Simulation summary

| Formula | Space group | System | measured | Functional | Remark | Result |
|---|---|---|---|---|---|---|
| LiBGeO4 | I-4 | under biaxial strain of -0.8% in the (001) plane | - | PET-OMat-S (machine-learned potential) | - | direction-averaged lattice contribution to the thermal conductivity at room temperature 18.71 W/m-K; lattice thermal conductivity κ⊥ (normal to c) at room temperature 18.06 W/m-K; lattice contribution to the c-axis thermal conductivity at room temperature 20.03 W/m-K; isotropic average of the lattice thermal conductivity tensor at room temperature in the absence of isotopic disorder 19.49 W/m-K |
| AlBNAs | R3m | - | - | PBEsol+D3 | - | atomic volume 12.3 A^3/atom |
| antiperovskite Ca3NSb | - | under biaxial strain of -1% in the (111) plane | unstrained Ca3NSb (cubic antiperovskite, Pm-3m): a = 4.854 Å | PBEsol | - | lattice parameter a 4.786 Å; ρ 3.879 g/cm^3; average nearest-neighbour interatomic distance 2.588 Å; smallest first-neighbour distance of calcium 2.393 Å; largest Ca–ligand distance in the first coordination shell 2.393 Å; lattice strain Δd/d0 of the (111) planes 0.427 % |
| α-MgH2 | - | +2.25% shear deformation between [001] and [100] | - | AM05 | - | E(ε) − E(0) 0.573 meV/atom; shear component of the stress tensor 0.793 GPa |
| CaAl6 | Pm-3m | - | - | r2SCAN | - | formation energy from the elements 0.43 eV per atom |
| WMoBSi | P3m1 | - | - | r2SCAN | - | ρ0λ within the basal plane 10.51 10⁻¹⁶ Ω m²; ρ × λ parallel to the c axis 7.973 10⁻¹⁶ Ω m² |
| Ge2SiC | P-4m2 | under biaxial strain of -3% in the (001) plane | - | GFN1-xTB (tight binding) | - | atomic volume 17.3 A^3/atom |
| Mg4Ag3AuSb4 | P-43m | - | - | LAK | doubtful: it includes the strain energy of another functional's geometry | formation energy from the elements -0.17 eV per atom |
| KVF3 | Pm-3m | keeping the KMgF3 lattice | - | MACE-MPA-0+D3(BJ) (machine-learned potential) | - | lowest zone-centre optic mode frequency (negative when imaginary) 144.9 cm⁻¹ |
| rock salt ZnO | - | - | ZnO (P63mc): transverse speed of sound 2.86 km/s (298 K); ZnO (hexagonal, point group 6mm, P63mc): longitudinal speed of sound 6400 m/s (single crystal, extensional mode); ZnO (wurtzite, P63mc): Debye temperature 416 K (extrapolated to 0 K) | PBEsol | - | longitudinal wave velocity of the polycrystalline aggregate 6.365 km/s; transverse acoustic velocity vT in polycrystalline form 3.168 km/s; Debye temperature (elastic) 495.2 K |
| rock salt NbC | Fm-3m | under biaxial strain of +0.8% in the (001) plane | - | PBE+SOC | - | density of states N(E) averaged over approximately EF ± 0.2 eV 0.365 states/eV per atom; average Fermi velocity 8.032 10⁵ m/s |
| MgZnO2 | P4/mmm | under biaxial strain of +0.8% in the (110) plane | Mg0.5Zn0.5O (alloy): band gap 4.5 eV (film, metastable solid solution) | GW (G0W0 from PBE) | - | computed energy band gap 3.29 eV |